Computed values

r²SCAN predicts that Sr2LaAg (space group No. 99) has an electrons per atom (filled shells, La 5d) of 2.5, a band centre from the Fermi level (filled shells, La 5d) of -1.01 eV, an electrons per atom (filled shells, La 4f) of 0.1, a band centre from the Fermi level (filled shells, La 4f) of -1.11 eV, an electrons per atom (filled shells, Ag 4d) of 9.8 and a band centre from the Fermi level (filled shells, Ag 4d) of -4.91 eV.
r²SCAN predicts that MgTiNiRh (space group No. 216) has a plasma frequency of 4.48 eV, a rms Fermi velocity of 3.86 ×10⁵ m/s, a resistivity times mean free path of 10.1 ×10⁻¹⁶ Ω m² and a spin polarisation of current of 7 %.
r²SCAN+rVV10 gives C30H10Eu4O26 (space group No. 2) a mean Bader basin volume (Eu) of 14.3 Å³, a mean Bader basin volume (H) of 4.6 Å³, a mean Bader basin volume (C) of 8.2 Å³ and a mean Bader basin volume (O) of 14.6 Å³.
r²SCAN gives NbMnCoRu (space group No. 216) an electrons per atom (filled shells, Nb 4d) of 4.2, a band centre from the Fermi level (filled shells, Nb 4d) of -3.08 eV, an electrons per atom (filled shells, Mn 3d) of 5.5, a band centre from the Fermi level (filled shells, Mn 3d) of -2.82 eV, an electrons per atom (filled shells, Co 3d) of 7.8 and a band centre from the Fermi level (filled shells, Co 3d) of -2.35 eV.
r²SCAN+rVV10 shifted to the HSE06 gap predicts that Na6MgBr6Cl2 (space group Fm-3m) has a refractive index at long wavelengths of 1.68, an electronic permittivity of 2.82, a refractive index at 589 nm of 1.70, a Abbe number of 40, an onset of direct absorption at 1 per μm of 5.78 eV and a computed onset above band gap of 0.01 eV.
r²SCAN+U shifted to the HSE06 gap gives CoPd3O6 (space group No. 65) a computed onset above band gap of 0.13 eV, an onset of direct absorption at 10 per μm of 1.88 eV, a direct absorption at 589 nm of 12 per μm and an efficiency of an ideal solar cell 0.5 μm thick by direct absorption of 28.9 %.
r²SCAN gives Ba2Pt6GaSn (space group No. 12) a volume of 23 Å³/atom.
r²SCAN+rVV10 gives Rb3TaTe2Se2 (space group No. 42) a computed band gap of 1.9 eV.